Calculated properties

r2SCAN+rVV10 predicts that the reaction O-H* + ZnEt2 → O-ZnEt* + C2H6 (ZnEt2 = diethylzinc) at a full inhibitor layer of (dimethylamino)trimethylsilane (bound by SiMe3(NMe2) + H* → SiC3H9* + C2H7N; 2.7 per nm²), less one molecule per cell, on OH-terminated amorphous Al2O3 (7.2 OH nm⁻²) (supercell area of 1.11 nm²) (remark: one patch of a glass that a learned potential made; the slab has a lower form) has a length of the reacting H–C bond in the transition-state structure of 1.48 angstrom, a length of the reacting Zn–O bond in the transition-state structure of 2.77 angstrom, a length of the reacting O–H bond in the transition-state structure of 1.24 angstrom and a length of the reacting Zn–C bond in the transition-state structure of 2.08 angstrom.
r2SCAN+rVV10 gives the reaction [C6H6N]H* + Ru(EtCp)2 → [C6H6N]Ru(EtCp)* + EtCpH (Ru(EtCp)2 = bis(ethylcyclopentadienyl)ruthenium) at a full inhibitor layer of aniline (bound by aniline → aniline*; 3.3 per nm²) on amorphous HfO2 surface with 6.7 F atoms per nm² (supercell area of 1.19 nm²) (remark: a spectator ligand has slipped on or left its metal; one patch of a glass that a learned potential made; the slab has a lower form) a length of the reacting H–C bond in the transition-state structure of 2.08 angstrom, a length of the reacting Ru–N bond in the transition-state structure of 2.52 angstrom, a length of the reacting N–H bond in the transition-state structure of 1.55 angstrom, a shortest of the 5 reacting Ru–C distances at the transition state of 2.11 angstrom and a longest of the 5 reacting Ru–C distances at the transition state of 2.19 angstrom.
r2SCAN+rVV10 predicts that the reaction O-H* + Ru(tmm)(CO)3 → O-Ru(CO)3(tmm·H)* (Ru(tmm)(CO)3 = tricarbonyl(trimethylenemethane)ruthenium) at a full inhibitor layer of (dimethylamino)trimethylsilane (bound by SiMe3(NMe2) + H* → SiC3H9* + C2H7N; 3.3 per nm²), less one molecule per cell, on Si0.5Ge0.5(100), with OH on each dimer's Si and H on its Ge, on alternate sides of the row (1.22 nm² cell) (remark: one random arrangement of the alloy) has a length of the reacting H–C bond in the transition-state structure of 1.23 angstrom, a length of the reacting Ru–O bond in the transition-state structure of 2.86 angstrom, a length of the reacting O–H bond in the transition-state structure of 1.49 angstrom and a length of the reacting Ru–C bond in the transition-state structure of 2.66 angstrom.
r2SCAN+rVV10 gives the reaction N-H* + Ru(EtCp)2 → N-Ru(EtCp)* + EtCpH (Ru(EtCp)2 = bis(ethylcyclopentadienyl)ruthenium) at a full inhibitor layer of phenol (bound by phenol → C6H5O* + H*; 1.7 per nm²), less one molecule per cell, on a-Si3N4 surface bearing 4.3 NH2 groups and 4.3 NH groups per nm² (supercell area of 1.16 nm²) (remark: an unconfirmed saddle; one patch of a glass that a learned potential made; the slab has a lower form) a length of the reacting H–C bond in the transition-state structure of 1.29 angstrom, a length of the reacting Ru–N bond in the transition-state structure of 2.14 angstrom, a length of the reacting N–H bond in the transition-state structure of 1.43 angstrom, a shortest of the 5 reacting Ru–C distances at the transition state of 2.17 angstrom and a longest of the 5 reacting Ru–C distances at the transition state of 3.08 angstrom.
r2SCAN+rVV10 gives the reaction [C4H9O3P]H* + Ru(EtCp)2 → [C4H9O3P]Ru(EtCp)* + EtCpH (Ru(EtCp)2 = bis(ethylcyclopentadienyl)ruthenium) at a full inhibitor layer of butylphosphonic acid (bound by BuPO3H2 + OH* → PC4H10O3* + H2O; 3.4 per nm²) on a-MoO3 surface (4.1 OH nm⁻²) representing the native oxide of molybdenum (supercell area of 1.46 nm²) (remark: its electronic state is in doubt; may be too low, as electrons probably enter the slab's coarsely sampled conduction band; one patch of a glass that a learned potential made) a length of the reacting H–C bond in the transition-state structure of 1.37 angstrom, a length of the reacting Ru–O bond in the transition-state structure of 2.19 angstrom, a length of the reacting O–H bond in the transition-state structure of 1.23 angstrom and a longest of the 5 reacting Ru–C distances at the transition state of 2.98 angstrom.
r2SCAN+rVV10 gives the reaction [C7H7N]H* + Ru(EtCp)2 → [C7H7N]Ru(EtCp)* + EtCpH (Ru(EtCp)2 = bis(ethylcyclopentadienyl)ruthenium) at a full inhibitor layer of p-toluidine (bound by toluidine → C7H8N* + ½ H2; 4.0 per nm²), less one molecule per cell, on pristine Cu(111) (supercell area of 1.48 nm²) (remark: a spectator ligand has slipped on or left its metal) a length of the reacting H–C bond in the transition-state structure of 1.28 angstrom, a length of the reacting Ru–N bond in the transition-state structure of 2.14 angstrom, a length of the reacting N–H bond in the transition-state structure of 2.66 angstrom, a shortest of the 5 reacting Ru–C distances at the transition state of 2.19 angstrom and a longest of the 5 reacting Ru–C distances at the transition state of 2.24 angstrom.
r2SCAN+rVV10 predicts that the reaction O-H* + Y(MeCp)3 → O-Y(MeCp)2* + MeCpH (Y(MeCp)3 = tris(methylcyclopentadienyl)yttrium) at a full inhibitor layer of (dimethylamino)trimethylsilane (bound by SiMe3(NMe2) + H* → SiC3H9* + C2H7N; 2.8 per nm²), less one molecule per cell, on amorphous SiO2 with 4.1 OH per nm² (1.45 nm² cell) (remark: one patch of a glass that a learned potential made; the slab has a lower form) has a length of the reacting H–C bond in the transition-state structure of 1.39 angstrom, a length of the reacting Y–O bond in the transition-state structure of 2.40 angstrom, a length of the reacting O–H bond in the transition-state structure of 1.25 angstrom, a shortest of the 5 reacting Y–C distances at the transition state of 2.73 angstrom and a longest of the 5 reacting Y–C distances at the transition state of 3.74 angstrom.
r2SCAN+rVV10 predicts that the reaction O-H* + Ru(EtCp)2 → O-Ru(EtCp)* + EtCpH (Ru(EtCp)2 = bis(ethylcyclopentadienyl)ruthenium) at a full inhibitor layer of aniline (bound by aniline + OH* → C6H6N* + H2O; 3.3 per nm²), less one molecule per cell, on hydroxylated hexagonal La2O3(0001) (10.0 OH/nm²) (supercell area of 1.20 nm²) (remark: the slab has a lower form; the surface has many forms, and lower ones may exist) has a length of the reacting H–C bond in the transition-state structure of 1.31 angstrom, a length of the reacting Ru–O bond in the transition-state structure of 2.06 angstrom, a length of the reacting O–H bond in the transition-state structure of 1.33 angstrom, a shortest of the 5 reacting Ru–C distances at the transition state of 2.23 angstrom and a longest of the 5 reacting Ru–C distances at the transition state of 3.27 angstrom.